Within GGA-PBEsol, H$_\text{i}^{0}$ in Hf$_3$Zr$_3$NiSb$_2$ [P31m, #157] (27-atom cell, from the pure elements) is found to have a defect formation energy of -0.7 eV.
Within PET-OMat-S (machine-learned potential), a neutral Sr-on-Sb antisite (3-fold site) in Sr3Pd4Sb4 [Pmmm] (33-atom cell, from the pure elements) is found to have a defect formation energy of 1.5 eV.
C$_\text{i}^{0}$ in Au$_3$In$_4$Sn$_2$ [I$\bar{4}$m2, #119] (45-atom cell, from the pure elements) was studied in r²SCAN (remark: doubtful), where its defect formation energy equals 3.7 eV.
A neutral Hg-on-S antisite (next to 4 Zn) in HgZn4S5 [I-4] (30-atom cell, from the pure elements) was studied in WC (remark: doubtful: it includes the strain energy of another functional's geometry), where its defect formation energy equals 5.3 eV.